{"compound": "GeSi4C", "space_group": "P3m1", "method": "LAK", "ΔHf [eV/atom]": 0.4}
{"compound": "Mo2Ta2S5Te3", "space_group": "No. 8", "method": "PBE+D3(BJ)", "ΔHf [eV/atom]": -0.8}
{"compound": "Li4SrSe2Br2", "space_group": "P4/mmm", "method": "r2SCAN", "ΔHf [eV/atom]": -1.7}
{"compound": "In2GaAlN4", "space_group": "Ama2", "method": "SevenNet-0 (machine-learned potential)", "ΔHf [eV/atom]": -0.4}
{"compound": "NiAs-type CrSe", "method": "PBE", "remark": "not the ground state", "ΔHf [eV/atom]": -0.3}
{"compound": "WGa3Al3O12", "space_group": "No. 146", "method": "PBE", "ΔHf [eV/atom]": -2.2}
{"compound": "GaAuTe2", "space_group": "No. 140", "method": "LDA", "remark": "doubtful: it includes the strain energy of another functional's geometry", "ΔHf [eV/atom]": 0.2}
{"compound": "Mo2SeTe3", "system": "two-dimensional structure", "method": "r2SCAN", "remark": "doubtful: it includes the strain energy of another functional's geometry", "ΔHf [eV/atom]": -0.4}
{"compound": "AlGa2SbAs2", "space_group": "No. 119", "method": "r2SCAN", "ΔHf [eV/atom]": -0.4}
{"compound": "In8Te2Se5S", "space_group": "P3m1", "method": "PET-MAD-S 1.6+D3(BJ) (machine-learned potential)", "ΔHf [eV/atom]": -0.6}
{"compound": "TiCoRbF7", "space_group": "No. 63", "method": "PBE+U", "ΔHf [eV/atom]": -3.2}
{"compound": "Ga4CrNaO8", "space_group": "No. 53", "method": "PBE+U", "ΔHf [eV/atom]": -2.2}
{"compound": "HfZrCN", "space_group": "No. 8", "method": "SCAN", "remark": "doubtful: it includes the strain energy of another functional's geometry", "ΔHf [eV/atom]": -1.6}
{"compound": "Ni6CoMn", "space_group": "No. 123", "method": "SevenNet-l3i5 (machine-learned potential)", "ΔHf [eV/atom]": 0.0}
{"compound": "Co2SSe", "space_group": "P4mm", "method": "PET-OMat-S (machine-learned potential)", "remark": "doubtful: it includes the strain energy of another functional's geometry", "ΔHf [eV/atom]": -0.3}
{"compound": "AlC6", "space_group": "P6/mmm", "method": "optB88-vdW", "remark": "doubtful: it includes the strain energy of another functional's geometry", "ΔHf [eV/atom]": 0.3}
{"compound": "In4PAs3", "space_group": "No. 65", "method": "SevenNet-l3i5 (machine-learned potential)", "ΔHf [eV/atom]": 0.0}
{"compound": "InScPCl", "space_group": "P4mm", "method": "rev-vdW-DF2", "ΔHf [eV/atom]": -0.9}
{"compound": "LiAgS2", "space_group": "Pnnm", "method": "PBEsol", "ΔHf [eV/atom]": -0.4}
{"compound": "MoCrN2", "space_group": "No. 164", "method": "PW91", "remark": "doubtful: it includes the strain energy of another functional's geometry", "ΔHf [eV/atom]": -0.7}
{"compound": "VPbNSb", "space_group": "No. 156", "method": "PBE", "ΔHf [eV/atom]": -0.2}
{"compound": "Li4PH", "space_group": "I41/a", "method": "PBE+D3(BJ)", "ΔHf [eV/atom]": -0.6}
{"compound": "AlIn2Sc2N5", "space_group": "No. 160", "method": "PBEsol", "ΔHf [eV/atom]": -1.0}
{"compound": "GaInO3", "space_group": "No. 155", "method": "r2SCAN", "remark": "doubtful: it includes the strain energy of another functional's geometry", "ΔHf [eV/atom]": -1.9}